DFT results

At the rev-vdW-DF2//r2SCAN+rVV10 level, the reaction GeH4(g) → GeH3* + H* (dissociative adsorption) at the two atoms of one dimer (bare Si and bare Si) on adsorbate-free Si(001)-(2×1) (2.36 nm² surface cell) (remark: r2SCAN+rVV10 missed its lab check on barriers) shows an activation barrier (from the adsorbed state) of 0.34 eV, a transition-state energy (relative to the separated reactants) of -0.06 eV and a reverse barrier of 2.08 eV.

According to ωB97M-V//r2SCAN+rVV10, the reaction BuCHCH2 → C6H12(CH3)* (in which the surface's Si-C bond parts, with what it took from the surface in brackets; BuCHCH2 = 1-hexene) on methylated a-SiO2 (SiOCH model) with 2.8 Si-CH3 and 1.4 OH per nm² (1.45 nm² supercell) (remark: r2SCAN+rVV10 missed its lab check on barriers; one patch of a glass that a learned potential made; the slab may have a lower form) has an activation barrier (from the adsorbed state) of 3.87 eV and a transition-state energy (relative to the separated reactants) of 3.17 eV.